Task: estimate the HSE06 hybrid DFT result for FeGa₆Ge₂ (iron gallium germanide) (P6̄2m).
Answer: mean atomic volume 17 Å³/atom

Q: What does r2SCAN meta-GGA give for Ga₇NP₆ (R3m)?
A: The mean atomic volume is 19 Å³/atom.